Computed values

LDA+U gives Sn3ZnO4 (Fmm2) (remark: doubtful: it includes the strain energy of another functional's geometry) an energy relative to the Pmm2 order with 35% unlike pairs of -8.452 meV/atom.